First-principles data

orthorhombic nickel monosilicide in Pnma, (0 0 1) face, 5.5 Å thick layer by HSEsol → WF 4.35 eV [lab value: NiSi (Pnma): work function = 4.84 eV (approximate value)]
cubic FeCo₂Ga in Fm3̄m by DFT (LDA) → near-Fermi-level density of states (DOS, window half-width ≈ 0.4 eV) 0.654 states/eV per atom, spin polarization near EF -29.59 %, max. atomic spin moment ms 2.660 μB